Calculated properties

- near-interfacial H_i defect in an a-HfO2/a-InGaZn4O7 stack, distance to interface 2 = 6.4 Å, in a-InGaZn4O7, CN(O) = 1 at q = +1, CN(Ga) = 1 at q = -1: r²SCAN (remark: one site in one model; a metastable level in HSE06; the glass itself may hold the carrier; the same calculation in HSE06 missed its lab check) (0/-1) charge transition level above the VBM of amorphous InGaZn4O7 0.87 eV